Computed values

crystal & space group & system & theory & remark & result \\
\hline
Sr$_{3}$Ga$_{2}$O$_{6}$ & P1 & - & r2SCAN+rVV10 & - & net magnetization 0.00 Bohr magnetons per atom \\
ErTl$_{2}$ & Cmmm & hydrogen in an interstitial position (H$_{i}$) & r²SCAN & 4f moments left out & H binding energy (one added atom) 0.13 eV; relaxation volume of one H interstitial 4.5 Å^3; H-induced change in net cell magnetic moment (one atom added) 0.00 Bohr magnetons \\
Ti$_{4}$CO$_{5}$ & C2/m & - & r²SCAN & - & density ρ 4.34 g cm⁻³; signed distance to the hull of all other phases (positive above) 51 meV per atom; E$_{coh}$ per atom 6.81 eV atom⁻¹; density of states at the Fermi energy 0.39 per eV per atom \\
La3YO6 & R-3 & Rb on La's site & r2SCAN, against HSE06's band edges & - & depth ΔE of the deepest defect level from the closer of E$_{c}$ and E$_{v}$ 1.29 eV \\